Calculated properties

Crystal & System & Functional & Remark & ΔE_rxn (species adsorbed separately) [eV] \\
\hline
reaction Rh(MeCp)(chd)* → Rh(MeCp)* + chd* on Rh(111) & chd: 1,3-cyclohexadiene & rev-vdW-DF2 & this method puts whole depositions too far uphill & -2.16 \\